Simulation summary

According to HSE06, the H interstitial in monoclinic AgGaTeSe (Cc) has a (+1/-1) charge transition level above the VBM of 0.95 eV and a (+1/-1) charge transition level below the CBM of 0.34 eV.
According to r2SCAN, a (101̄4)-oriented surface of rhombohedral sodium hexafluoroarsenate(V) (terminated by F over F, from the bulk band edges) has an electron affinity of 3.80 eV.
At the r2SCAN level, a (0 0 1)-oriented surface of orthorhombic HfFeSi₂ (Immm) (terminated by Si over Si and 4 Fe) shows a work function φ of 4.83 eV.
According to r²SCAN with HSE06 band edges, a La atom occupying a Sr lattice site in cubic ordered Sr₀.₂₅Ca₀.₇₅O (Pm3̄m) has a (+1/0) charge transition level above the VBM of 5.00 eV and a (+1/0) charge transition level below the CBM of 0.03 eV.
According to r²SCAN+rVV10 with HSE06 band edges, La on Sr's site in Sr2ZnBiP (P21/m) (site 2e at 0.23 0.25 0.97) has a (+1/0) charge transition level above the VBM of 0.65 eV and a (+1/0) charge transition level below the CBM of 0.19 eV.
According to HSE06, an Al-on-Zn antisite in tetragonal AgZn₂AlTe₄ (I4̄2m) (remark: further charges may be stable) has a (+1/-1) charge transition level above the VBM of 1.99 eV and a (+1/-1) charge transition level below the CBM of 0.08 eV.
At the r²SCAN with HSE06 band edges level, orthorhombic Bi₂GeO₅ (Cmc2₁) shows an EC − EF at the n-type dopability limit of 0.67 eV.
At the HSE06 level, a N atom occupying an O lattice site adjacent to a Si atom occupying a Zr lattice site in monoclinic zirconium(IV) oxide (P2₁/c) (remark: N_O–Si_Zr(+5) can rearrange into a lower defect; N_O–Si_Zr(+5) may not be converged; N_O–Si_Zr(+4) has rearranged away from the named sites) shows a (+5/+4) charge transition level above the VBM of 0.64 eV and a (+5/+4) charge transition level below the CBM of 4.56 eV.